First-principles data

trigonal GaAlP2 in P3m1, P3m1 ordering, 25% unlike pairs by r2SCAN -> formation energy -0.62 eV per atom
rhombohedral Pb6ZnSe7 in R-3m by PBEsol -> formation energy -0.50 eV per atom
antiperovskite Sr3NSb in Pm-3m by PBEsol -> volume 27.0 Å³ per atom
hexagonal Cd2SSe in P6_3mc by PBEsol0 -> theoretical smallest direct gap 2.048 eV
orthorhombic HfWO5 in Pmn2_1 by LDA (remark: doubtful) -> hole mass (harmonic mean over directions) 1.197 m_e
monoclinic La2LuScO6 in Pm by HSE03 -> theoretical smallest direct gap 4.822 eV
tetragonal TiNiAl2 in I4/mmm, under uniaxial strain of +3% in the [001] direction by MACE-MPA-0 (machine-learned potential) -> volume 13.9 Å³ per atom
tetragonal Ca2CdSnS4 in P4/mmm by PBE -> density of states within about 0.2 eV of the Fermi level 0.085 states/eV per atom
monoclinic Bi3AlO6 in Cm by MACE-MPA-0 (machine-learned potential) -> formation energy -1.68 eV per atom
GaInAs2 in P4/mmm by PBEsol -> density 6.685 g/cm³, mean distance to the nearest neighbour 2.783 Å, lattice constant a 3.569 Å, lattice constant c 6.520 Å, mean distance from the Ga site to its 14 nearest neighbours 3.101 Å
trigonal InAl2P3 in P3m1, under uniaxial strain of +2% in the [1-100] direction by AM05 -> theoretical smallest direct gap 1.720 eV
orthorhombic Sc2AlN3 in Immm by PBEsol -> longest distance from Sc to its first shell of neighbours 2.234 Å
TiGe3O8 in C2/m by PBEsol (remark: doubtful: it includes the strain energy of another functional's geometry) -> formation energy -2.07 eV per atom
IrNiSi4 in R-3m by r2SCAN+rVV10 -> formation energy -0.44 eV per atom
rhombohedral HfNb4C2N3 in R3m, under 8 GPa by TPSS -> volume 11.1 Å³ per atom
fluorite HfO2 by PBE -> theoretical band gap 3.80 eV; vs expt.: HfO2 (amorphous): band gap = 5.7 eV (electron energy loss spectroscopy)
Pb2CGe in R3m, on the lattice of Sn2CGe by PBE+SOC -> density of states within about 0.2 eV of the Fermi level 0.206 states/eV per atom, mean Fermi velocity 4.838 10⁵ m/s
orthorhombic Zn2NiH4 in Cmmm by PET-OMat-S (machine-learned potential) -> volume 8.2 Å³ per atom
Si2CGe in R3m by PBEsol -> density of states within about 0.2 eV of the Fermi level 0.185 states/eV per atom
SiO2 in P6222 by PBE -> theoretical band gap 5.51 eV; vs expt.: SiO2 (phase not stated): band gap = 9.0 eV (300 K)
MnFePdPt in Pmm2 by PBEsol (remark: not the ground state) -> density 12.39 g/cm³, mean distance to the nearest neighbour 2.664 Å, lattice constant a 2.750 Å, lattice constant b 3.663 Å, lattice constant c 5.485 Å, mean distance from the Pt site to its 12 nearest neighbours 2.693 Å
hexagonal LiCaPb in P-6m2 by PBEsol -> lowest optical phonon at the zone centre (negative if imaginary) 49.88 cm⁻¹
VCoSi2 in P4/mmm by PET-OMat-S (machine-learned potential) (remark: without LO-TO splitting) -> highest zone-center phonon 397 cm⁻¹
orthorhombic CoNiCu2 in Imm2, under uniaxial strain of +3% in the [001] direction by WC -> magnetic moment 0.48 μB per atom
monoclinic InAl3P2As2 in Pm, (001)-plane biaxial strain: +2.4% by GFN1-xTB (tight binding) -> volume 23.2 Å³ per atom
monoclinic CsSrI3 in Cm by PBEsol -> lattice constant a 9.022 Å, lattice constant b 8.972 Å, lattice constant c 6.390 Å, density 3.861 g/cm³, mean distance to the nearest neighbour 3.335 Å, β of the conventional cell 91.21 °; vs expt.: CsSrI3 (Cmcm): density = 4.25 g/cm³ (single crystal, Eu-doped)
tetragonal Hg3ZnTe4 in P-4m2, (001)-plane biaxial strain: +2.4% by r2SCAN (remark: doubtful: so small a gap may close between the k-points) -> theoretical band gap 0.03 eV
wurtzite CdS by PW91 -> theoretical smallest direct gap 1.179 eV; vs expt.: band gap = 2.4 eV (bulk)
tetragonal Pb5SSeTe3 in I4mm by PBE -> lattice constant a 4.535 Å, lattice constant c 31.95 Å, density 7.733 g/cm³, mean distance to the nearest neighbour 3.076 Å, shortest distance from Se to its first shell of neighbours 2.960 Å, longest distance from Se to its first shell of neighbours 3.278 Å
CrFePt2 in Pmmm by PBEsol -> density of states within about 0.4 eV of the Fermi level 0.923 states/eV per atom, largest spin moment on one atom 2.897 μB
NaCl-type LaAs, under 2 GPa by PBEsol -> theoretical band gap 0.00 eV
monoclinic TaNbV2N4 in Pm, under uniaxial strain of +0.75% in the [100] direction by LDA -> density of states within about 0.4 eV of the Fermi level 0.178 states/eV per atom